TiCpNCl2 adsorbed on N/Ti-terminated TiN(100) / rev-vdW-DF2 / nearest-neighbour distance from adsorbate Ti to surface Ti: 3.22 Å / d<sub>min</sub>(Cl–Ti), adsorbate Cl to surface Ti: 2.63 Å / d<sub>min</sub>(N–Ti), adsorbate N to surface Ti: 1.85 Å / d<sub>max</sub>(Ti-C) within the adsorbate: 2.46 Å / longest C–C bond in the adsorbed species: 1.43 Å / Ti–Cl bond length in the adsorbate: 2.39 Å
TiCl<sub>3</sub> adsorbed on the Si-terminated C54 TiSi<sub>2</sub>(111) surface / rev-vdW-DF2 / nearest-neighbour distance from adsorbate Ti to surface Ti: 2.83 Å / d<sub>min</sub>(Ti–Si), adsorbate Ti to surface Si: 2.96 Å / d<sub>max</sub>(Ti-Cl) within the adsorbate: 2.24 Å
Ti(N(CH3)2) adsorbed on Si-terminated TiSi(210) (axes b < c < a) / rev-vdW-DF2 / nearest-neighbour distance from adsorbate Ti to surface Ti: 2.48 Å / d<sub>min</sub>(Ti–Si), adsorbate Ti to surface Si: 2.73 Å / d<sub>min</sub>(N–Ti), adsorbate N to surface Ti: 2.17 Å / Ti–N bond length in the adsorbate: 2.06 Å / C–N bond length in the adsorbate: 1.47 Å
Ti(C2H5)CpCl2 adsorbed on Al-terminated Al3Ti(110) / rev-vdW-DF2 (remark: a bond is so stretched that an adsorbate may be little more than its pieces) / nearest-neighbour distance from adsorbate Ti to surface Ti: 2.66 Å / d<sub>min</sub>(Ti–Al), adsorbate Ti to surface Al: 2.78 Å / d<sub>min</sub>(C–Al), adsorbate C to surface Al: 2.16 Å / d<sub>min</sub>(Cl–Al), adsorbate Cl to surface Al: 2.41 Å / Ti–C bond length in the adsorbate: 2.42 Å / Ti–H bond length in the adsorbate: 2.08 Å
TiBr<sub>3</sub> adsorbed on an aluminum-terminated γ-TiAl(110) slab / rev-vdW-DF2 / nearest-neighbour distance from adsorbate Ti to surface Ti: 2.69 Å / d<sub>min</sub>(Ti–Al), adsorbate Ti to surface Al: 2.86 Å / d<sub>min</sub>(Br–Al), adsorbate Br to surface Al: 2.55 Å / d<sub>max</sub>(Ti-Br) within the adsorbate: 2.58 Å
Ti(CH<sub>3</sub>CH(CH<sub>3</sub>)O) on the Si/Ti-terminated Ti<sub>5</sub>Si<sub>3</sub>(0001) surface / rev-vdW-DF2 (remark: the program warned about an electronic state) / nearest-neighbour distance from adsorbate Ti to surface Ti: 2.55 Å / d<sub>min</sub>(Ti–Si), adsorbate Ti to surface Si: 2.59 Å / d<sub>min</sub>(O–Ti), adsorbate O to surface Ti: 2.02 Å / internal C-C bond length of the adsorbate: 1.52 Å / Ti–O bond length in the adsorbate: 2.02 Å / C–O bond length in the adsorbate: 1.45 Å
TiCl<sub>4</sub>/Ti(0001), clean surface, coverage 0.84 per nm², intact / r2SCAN+rVV10 (remark: partly dissociated, with a bond stretched by over 18%; may include a change of the slab's magnetic state; the slab's magnetism is unchecked; the slab's magnetism is probably much exaggerated; at best metastable, as a reacted form is lower in r2SCAN+rVV10) / nearest adsorbate Ti–surface Ti bond distance: 2.53 Å / d<sub>min</sub>(Cl_ads-Ti_surf): 2.50 Å / largest Δr(Ti–Cl) upon adsorption: 0.459 Å